First-principles data

compound, space group, theory, result
Nb3Ag2, Fmmm, PET-MAD-S 1.6 (machine-learned potential), compression modulus 140 GPa
tetragonal HgCd2SeTe2, #119, Stillinger-Weber (force field), mean atomic volume 31.7 Å3/atom
WPd2, Immm, GGA-PBEsol, compression modulus 271 GPa
Ba2La2SiGe3, Cm, r²SCAN, average distance d_avg from Si to the 2 nearest atoms 2.537 angstrom; average distance d_avg from Ge to the 2 nearest atoms 2.592 angstrom